Calculated properties

DFT-r2SCAN predicts that cubic MgCr2S4 (magnesium thiochromite) (Fd-3m, no. 227) has an average partial charge on magnesium by Bader partitioning of 1.67 e, an average partial charge on chromium by Bader partitioning of 1.44 e and an average partial charge on sulfur by Bader partitioning of -1.14 e. DFT-r2SCAN predicts that TaCu2Zn (P4mm) has a n(Ta 5d) per atom summed over filled states of 4.4, an EF-referenced center of mass of the occupied Ta 5d partial DOS of -2.16 eV, a n(Cu 3d) per atom summed over filled states of 9.7, an EF-referenced center of mass of the occupied Cu 3d partial DOS of -3.16 eV, a n(Zn 3d) per atom summed over filled states of 9.9 and an EF-referenced center of mass of the occupied Zn 3d partial DOS of -7.45 eV. DFT-r2SCAN gives Eu2LuS3 (P-3m1) a magnitude of the Lu quadrupole coupling constant of 203 MHz and a maximum lutetium nuclear quadrupole resonance (NQR) frequency of 43.6 MHz. r²SCAN+rVV10 predicts that rhombohedral MnIn2Se2S2 (R3m, no. 160) has a volume of 24.6 Å^3/atom. r²SCAN+U predicts that orthorhombic FeSc2NpO8 (Cmmm, no. 65) has a volume of 12.2 Å^3/atom. r²SCAN+U predicts that monoclinic Li2HgNiF6 (P21/c, no. 14) has an effective mass of electrons of 0.71 m0. DFT-r2SCAN gives NZP-type RbZr2(AsO4)3 an effective mass of electrons in the (001) plane of 5.7 m0 and a me*[001] of 4.9 m0. DFT-r2SCAN gives cubic Sc6HfS8 (Fm-3m, no. 225) a DOS at the Fermi level of 0.48 per eV per atom. DFT-r2SCAN gives orthorhombic PbBi2Ta2O9 (Cmcm, no. 63) a ρ_calc of 9.74 g cm⁻³. r²SCAN+rVV10 gives monoclinic Ba4BiSbAt2 (P2/m, no. 10) a formation enthalpy of -1.53 eV per atom. DFT-HSE06 predicts that monoclinic SrCu2F6 (C2/m, no. 12) has a magnitude of the largest Cu magnetic moment within atomic spheres of 0.82 μ_B. DFT-r2SCAN gives Rh3Zn2Si2 (R-3m) a volume of 14.1 Å^3/atom. DFT-r2SCAN gives orthorhombic V2Ni2Ga (Cmmm, no. 65) a N_3d(EF) of V in states/(eV·V atom) of 0.93, a N_3d(EF) of Ni in states/(eV·Ni atom) of 0.45, a N_4s(EF) of Ga in states/(eV·Ga atom) of 0.034 and a N_4p(EF) of Ga in states/(eV·Ga atom) of 0.16. r²SCAN+rVV10 gives KSbSiS4 (P21/c) a formation enthalpy of -0.87 eV per atom. DFT-r2SCAN gives tetragonal LaNiGaN (P4/nmm, no. 129) a mean interband ε″ (800–2500 nm) of 12. DFT-r2SCAN gives tetragonal FePd4CuGa2 (P4/mmm, no. 123) a volume of 13.9 Å^3/atom.